[r2SCAN meta-GGA] sodium lithium antimonide NaLi2Sb [No. 225]: mean on site force constant (Na) = 34 N/m, mean on site force constant (Li) = 34 N/m, mean on site force constant (Sb) = 68 N/m
[r2SCAN meta-GGA] Cu2GaAlSe4 [I-42m]: mean on site force constant (Cu) = 68 N/m, mean on site force constant (Ga) = 144 N/m, mean on site force constant (Al) = 159 N/m, mean on site force constant (Se) = 148 N/m
[r2SCAN meta-GGA] chromium aluminum boride Cr3AlB4 [No. 47]: mean on site force constant (Cr) = 270 N/m, mean on site force constant (Al) = 173 N/m, mean on site force constant (B) = 291 N/m
[r2SCAN meta-GGA] B20 NiSi [P213]: mean on site force constant (Ni) = 121 N/m, mean on site force constant (Si) = 157 N/m